crystal & case & theory & remark & result \\
\hline
silanol-terminated SiO$_2$(101) in the α-cristobalite structure, α$_{OH}$ = 4.9 OH/nm² (single silanols only) & reaction O-Zr(NMe2)3* + NH3 → O-Zr(NH2)(NMe2)2* + HNMe2 (co-reactant's ligand exchange; following O-H* + Zr(NMe2)4 → O-Zr(NMe2)3* + HNMe2; the grafted Zr is bonded to one O and one OH of the surface), 1.63 nm² cell & transition-state theory on ωB97M-V//r²SCAN+rVV10 & r2SCAN+rVV10 missed its lab check on barriers; a barrierless path may exist; a lower path may exist & log₁₀ of the rate of crossing the barrier from the gas, per free site, in s⁻¹, at p = 1 Torr and T = 100 °C -4.2; log₁₀ of the rate of crossing the barrier from the gas, per free site, in s⁻¹, at p = 1 Torr and T = 200 °C -3.0; log₁₀ of the rate of crossing the barrier from the gas, per free site, in s⁻¹, at p = 1 Torr and T = 300 °C -2.2; log₁₀ of the rate of crossing the barrier from the gas, per free site, in s⁻¹, at p = 1 Torr and T = 400 °C -1.6; log10 of the rate constant in s⁻¹ from the adsorbed state at 100 °C -2.5; log10 of the rate constant in s⁻¹ from the adsorbed state at 200 °C 0.6 \\
Si$_{0.5}$Ge$_{0.5}$(100)-(2×1), with one H on each dimer atom & etch step (*Ge)2Ge(OH)2 + H2O(g) → (*Ge)Ge(OH)3 + *GeH (H2O breaking the Ge-Ge back bond; once the site has reacted with 1 H2O), 1.22 nm² cell & transition-state theory on r²SCAN+rVV10 & this method missed its lab check on barriers; one random arrangement of the alloy & log10 of the rate per vacant site in s⁻¹ for barrier crossing from the gas phase, 1 Torr and 25 °C -13.9; log10 of the rate per vacant site in s⁻¹ for barrier crossing from the gas phase, 1 Torr and 250 °C -6.9; log10 of the rate per vacant site in s⁻¹ for barrier crossing from the gas phase, 1 Torr and 600 °C -3.0; log10 of the rate constant (s⁻¹) from the adsorbed state at 25 °C -10.6; log10 of the rate constant (s⁻¹) from the adsorbed state at 250 °C -0.5; log10 of the rate constant (s⁻¹) from the adsorbed state at 600 °C 4.9 \\
otherwise H-covered Si(001)-2×1 & reaction Si2Cl6(g) → Si2Cl5* + Cl* (dissociative adsorption) at the two atoms of one dimer (bare Si and bare Si), 2.36 nm² cell & transition-state theory on HSE06-D3(BJ)//r²SCAN+rVV10 with a ωB97M-V cluster correction & r2SCAN+rVV10 missed its lab check on barriers & base-10 logarithm of the forward reaction rate (s⁻¹ per vacant site) for the gaseous reactant at 1 Torr and 400 °C 2.1; base-10 logarithm of the forward reaction rate (s⁻¹ per vacant site) for the gaseous reactant at 1 Torr and 600 °C 1.6; base-10 logarithm of the forward reaction rate (s⁻¹ per vacant site) for the gaseous reactant at 1 Torr and 800 °C 1.4; base-10 logarithm of the forward reaction rate (s⁻¹ per vacant site) for the gaseous reactant at 1 Torr and 1000 °C 1.2; log10 of the rate constant (s⁻¹) for reaction from the adsorbed state at 400 °C 9.9; log10 of the rate constant (s⁻¹) for reaction from the adsorbed state at 600 °C 10.4 \\
bare p(2×2)-reconstructed Ge(100) surface (buckled dimers) & etch step COF2(g) → COF (on 1 Ge) + F (on 1 Ge) (COF2 breaking its C-F bond), 1.28 nm² cell & transition-state theory on r²SCAN+rVV10 & not checked against measurements & base-10 logarithm of the reaction rate in s⁻¹ per unoccupied site, starting from the gaseous reactant at 1 Torr and 250 °C 3.2; base-10 logarithm of the reaction rate in s⁻¹ per unoccupied site, starting from the gaseous reactant at 1 Torr and 600 °C 2.2; log10 of the rate constant in s⁻¹ for reaction from the adsorbed state at 25 °C 8.6; log10 of the rate constant in s⁻¹ for reaction from the adsorbed state at 250 °C 10.4; log10 of the rate constant in s⁻¹ for reaction from the adsorbed state at 600 °C 11.3 \\
β-Si$_3$N$_4$(0001) terminated with 6.0 NH$_2$ and 6.0 NH groups per nm² & reaction N-H* + HfCl4 → N-HfCl3* + HCl (first ligand exchange), 1.50 nm² cell & transition-state theory on rev-vdW-DF2//r²SCAN+rVV10 & r2SCAN+rVV10 missed its lab check on barriers; a lower path may exist; the products lie above the transition state & log₁₀ of the rate of crossing the barrier from the gas, per free site, in s⁻¹, at p = 1 Torr and T = 100 °C 3.6; log₁₀ of the rate of crossing the barrier from the gas, per free site, in s⁻¹, at p = 1 Torr and T = 200 °C 3.0; log₁₀ of the rate of crossing the barrier from the gas, per free site, in s⁻¹, at p = 1 Torr and T = 300 °C 2.6; log₁₀ of the rate of crossing the barrier from the gas, per free site, in s⁻¹, at p = 1 Torr and T = 400 °C 2.4 \\
otherwise clean mixed-dimer InP(001)-(2×4) surface & reaction AsH3(g) + CH3* → AsH2* + CH4(g) (exchange with a surface group; the molecule's H atom bonds to the surface group's C atom, and the rest of the molecule stays on the surface) at a surface In atom, a neighbouring P bears H, 2.77 nm² cell & transition-state theory on rev-vdW-DF2//r²SCAN+rVV10 & not checked against measurements & log₁₀ of the rate of crossing the barrier from the gas, per free site, in s⁻¹, at p = 1 Torr and T = 400 °C -6.0; log₁₀ of the rate of crossing the barrier from the gas, per free site, in s⁻¹, at p = 1 Torr and T = 550 °C -4.6; log₁₀ of the rate of crossing the barrier from the gas, per free site, in s⁻¹, at p = 1 Torr and T = 700 °C -3.5; log10 of the rate constant in s⁻¹ from the adsorbed state at 400 °C 2.3 \\
hydroxyl-terminated α-Al$_2$O$_3$(0001), 15.3 bridging OH per nm² & reaction O-H* + InMe3 → O-InMe2* + CH4 (first ligand exchange), 1.37 nm² cell & transition-state theory on HSE06-D3(BJ)//r²SCAN+rVV10 & r2SCAN+rVV10 missed its lab check on barriers & log₁₀ of the rate of crossing the barrier from the gas, per free site, in s⁻¹, at p = 1 Torr and T = 200 °C 2.1; log₁₀ of the rate of crossing the barrier from the gas, per free site, in s⁻¹, at p = 1 Torr and T = 300 °C 1.6; log₁₀ of the rate of crossing the barrier from the gas, per free site, in s⁻¹, at p = 1 Torr and T = 400 °C 1.2; log10 of the rate constant in s⁻¹ from the adsorbed state at 100 °C -0.4; log10 of the rate constant in s⁻¹ from the adsorbed state at 200 °C 2.4; log10 of the rate constant in s⁻¹ from the adsorbed state at 300 °C 4.3 \\
fluorinated β-Ga2O3(010), with 2.9 terminal F and 8.7 bridging F per nm² & etch step HF(g) → F (on 1 Ga) + H (on 1 O) (HF splitting its H-F bond, starting over Ga and O), 1.37 nm² cell & transition-state theory on HSE06-D3(BJ)//r²SCAN+rVV10 & not checked against measurements; a higher saddle may lie on the way; the surface is metastable, as it has a lower form & base-10 logarithm of the reaction rate in s⁻¹ per unoccupied site, starting from the gaseous reactant at 1 Torr and 600 °C 3.0; log10 of the rate constant in s⁻¹ for reaction from the adsorbed state at 25 °C -4.4; log10 of the rate constant in s⁻¹ for reaction from the adsorbed state at 250 °C 3.1; log10 of the rate constant in s⁻¹ for reaction from the adsorbed state at 600 °C 7.2 \\
Cl-terminated Si$_{0.75}$Ge$_{0.25}$(001)-(2×1) at the in-plane lattice parameter of Si (−1.0% strain) & reaction SiH4(g) + Cl* → H* + SiH3Cl(g) (exchange with a surface group; the two bonds swap partners) at a surface Si atom, 2.36 nm² cell & transition-state theory on ωB97M-V//r²SCAN+rVV10 & not checked against measurements; one random arrangement of the alloy & log₁₀ of the rate of crossing the barrier from the gas, per free site, in s⁻¹, at p = 1 Torr and T = 400 °C -8.7; log₁₀ of the rate of crossing the barrier from the gas, per free site, in s⁻¹, at p = 1 Torr and T = 600 °C -6.0; log₁₀ of the rate of crossing the barrier from the gas, per free site, in s⁻¹, at p = 1 Torr and T = 800 °C -4.2; log₁₀ of the rate of crossing the barrier from the gas, per free site, in s⁻¹, at p = 1 Torr and T = 1000 °C -3.0 \\
α-AlF3(01-12) at its fivefold site & ligand transfer F* + BCl3 → Cl* + BFCl2, which hands Cl to a top Al atom (originally bonded to 5 F), 1.92 nm² cell & transition-state theory on rev-vdW-DF2//r²SCAN+rVV10 & r2SCAN+rVV10 missed its lab check on barriers; a lower path may exist; the products lie above the transition state; the saddle may be that of another motion & log10 of the rate per vacant site in s⁻¹ for barrier crossing from the gas phase, 1 Torr and 150 °C 3.7; log10 of the rate per vacant site in s⁻¹ for barrier crossing from the gas phase, 1 Torr and 250 °C 3.1; log10 of the rate per vacant site in s⁻¹ for barrier crossing from the gas phase, 1 Torr and 350 °C 2.8; log10 of the rate constant (s⁻¹) from the adsorbed state at 150 °C 7.3; log10 of the rate constant (s⁻¹) from the adsorbed state at 250 °C 8.4; log10 of the rate constant (s⁻¹) from the adsorbed state at 350 °C 9.1 \\
4H-SiC (000$\bar{1}$) surface with the remaining sites H-covered & reaction SiHCl3(g) → SiCl3* + H* (dissociative adsorption) at two neighbouring top atoms (bare C and bare C), 0.98 nm² cell & transition-state theory on r²SCAN+rVV10 & this method missed its lab check on barriers; a barrierless path may exist; a spin crossing wasn't calculated & log₁₀ of the rate of crossing the barrier from the gas, per free site, in s⁻¹, at p = 1 Torr and T = 1100 °C 3.4; log₁₀ of the rate of crossing the barrier from the gas, per free site, in s⁻¹, at p = 1 Torr and T = 1350 °C 3.4; log₁₀ of the rate of crossing the barrier from the gas, per free site, in s⁻¹, at p = 1 Torr and T = 1600 °C 3.4 \\
clean Si(001)-2×1 with a single Ga atom at the nearest non-bonded equivalent surface site & reaction SiH4(g) → SiH3* + H* (dissociative adsorption) at the two atoms of one dimer (bare Si and bare Si), 2.36 nm² cell & transition-state theory on r²SCAN+rVV10 & this method missed its lab check on barriers & log₁₀ of the rate of crossing the barrier from the gas, per free site, in s⁻¹, at p = 1 Torr and T = 400 °C 3.1; log₁₀ of the rate of crossing the barrier from the gas, per free site, in s⁻¹, at p = 1 Torr and T = 600 °C 3.1; log₁₀ of the rate of crossing the barrier from the gas, per free site, in s⁻¹, at p = 1 Torr and T = 800 °C 3.1; log₁₀ of the rate of crossing the barrier from the gas, per free site, in s⁻¹, at p = 1 Torr and T = 1000 °C 3.2; log10 of the rate constant in s⁻¹ from the adsorbed state at 400 °C 9.7; log10 of the rate constant in s⁻¹ from the adsorbed state at 600 °C 10.3 \\
GaAs(001)-β2(2×4), clean & reaction PH3(g) → PH2* + H* (dissociative adsorption; PH2 goes to the Ga atom and H to the As atom) at a threefold atom at the trench's edge and the dimer atom that it bears (bare Ga and bare As), 2.55 nm² cell & transition-state theory on RPBE//r²SCAN+rVV10 & r2SCAN+rVV10 missed its lab check on barriers & log₁₀ of the rate of crossing the barrier from the gas, per free site, in s⁻¹, at p = 1 Torr and T = 400 °C -4.6; log₁₀ of the rate of crossing the barrier from the gas, per free site, in s⁻¹, at p = 1 Torr and T = 550 °C -3.2; log₁₀ of the rate of crossing the barrier from the gas, per free site, in s⁻¹, at p = 1 Torr and T = 700 °C -2.3 \\
fluorinated w-ZnO(10$\bar{1}$0) (11.9 F/nm²) & ligand transfer F* + CCl4 → Cl* + CFCl3, which hands Cl to a top Zn atom (originally bonded to 4 F and 1 O), 1.34 nm² cell & transition-state theory on HSE06-D3(BJ)//r²SCAN+rVV10 & r2SCAN+rVV10 missed its lab check on barriers; a higher saddle may lie on the way; the surface is metastable, as it has a lower form & log10 of the rate per vacant site in s⁻¹ for barrier crossing from the gas phase, 1 Torr and 150 °C -2.9; log10 of the rate per vacant site in s⁻¹ for barrier crossing from the gas phase, 1 Torr and 250 °C -1.9; log10 of the rate per vacant site in s⁻¹ for barrier crossing from the gas phase, 1 Torr and 350 °C -1.3; log10 of the rate constant (s⁻¹) from the adsorbed state at 150 °C 3.0; log10 of the rate constant (s⁻¹) from the adsorbed state at 250 °C 4.8; log10 of the rate constant (s⁻¹) from the adsorbed state at 350 °C 6.0 \\